Simulation summary

3R-WSe₂, +1% equibiaxial strain in (0001) by rev-vdW-DF2 -> strain normal to the (0001) plane -0.685 %
Al2 In3 P4 Sb1 (space group R3m, No. 160), +4.5% equibiaxial strain in (0001) by r²SCAN -> strain normal to the (0001) plane -2.244 %
YScAu2Ge2 (space group P3m1), +1.6% biaxial strain in the (0001) plane by r²SCAN -> strain normal to the (0001) plane -1.287 %
Cd1 Mg1 O2 (space group R3m, No. 160), +3.6% equibiaxial strain in (0001) by r²SCAN -> strain normal to the (0001) plane -2.707 %
W3MoS4Te4 (space group P3m1), -1% biaxial strain in the (0001) plane by r²SCAN+D3(BJ) -> strain normal to the (0001) plane 0.442 %
Al1 Ga1 N3 Sc1 (space group P3m1, No. 156), +0.75% equibiaxial strain in (0001) by r²SCAN -> strain normal to the (0001) plane -0.257 %
Hf1 Se1 Te1 (space group P3m1, No. 156), +1% equibiaxial strain in (0001) by r²SCAN+D3(BJ) -> strain normal to the (0001) plane -0.462 %
Al2PAs (space group R3m), +1.5% biaxial strain in the (0001) plane by r²SCAN -> strain normal to the (0001) plane -0.718 %